Compound  Space group  Theory  Result
RbNaCo2O4  I-4  r2SCAN  largest atomic moment 2.60 μB; magnetisation 0.00 T; lead of parallel spins over the best other order -199 meV per magnetic atom
Nb3Fe3C  Fd-3m  r2SCAN  largest atomic moment 2.67 μB; magnetisation 0.75 T; size of the spin polarisation at Fermi level 41 %; lead of parallel spins over the best other order 161 meV per magnetic atom